Q: What does hybrid DFT (HSE06) give for a complex of an indium substitutional and a tellurium substitutional (InSi–TeSi) in diamond cubic Si in Fd3̄m (charge 0, spin 1/2, about C3v symmetry, nucleus: Si with 4 Si at 2.35 to 2.36 Å, 3.63 Å from the atom with the most spin, mean of 6 alike) (remark: the cell is far too small for this state; the isotropic part lacks core polarization)?
A: The eigenvalue of A(²⁹Si) closest to zero is -10.2 MHz, the middle principal silicon-29 HFC value by magnitude is -10.9 MHz and the largest-magnitude principal component of A(²⁹Si) is -12.1 MHz.

Task: estimate the hybrid DFT (HSE06) result for Mo on Si's site in 3C-SiC in F-43m (3C polytype, charge 0, spin 1, about Td symmetry, nucleus: Si with 4 C at 1.88 to 1.89 Å, 5.34 Å from the atom with the most spin, mean of 12 alike) (remark: the isotropic part lacks core polarization).
Answer: eigenvalue of A(²⁹Si) closest to zero -0.70 MHz, middle principal silicon-29 HFC value by magnitude -0.71 MHz and largest-magnitude principal component of A(²⁹Si) -0.99 MHz